DFT results

ZnInGaO4 in R3m, vanadium (V, which isn't a vacancy) on In's site by DFT-r2SCAN => number of singly occupied orbitals in the +2 charge state 0.0, number of singly occupied orbitals in the +1 charge state 1, number of singly occupied orbitals in the 0 charge state 2, V local moment for q = +1 (PAW sphere) 1.00 μB, V local moment for q = 0 (PAW sphere) 1.85 μB
monoclinic HfO2 in P21/c, interstitial H next to interstitial N, charge +2, C1 symmetry, atom: the defect's N, with 1 H, 2 O and 3 Hf as neighbours by DFT-r2SCAN (remark: the structure may be metastable in r2SCAN) => on-site force constant along the stiffest axis (all other atoms fixed) 53.9 eV/Å², on-site force constant along the intermediate principal axis (all other atoms fixed) 28.7 eV/Å², on-site force constant along the softest direction (all other atoms fixed) 24.3 eV/Å²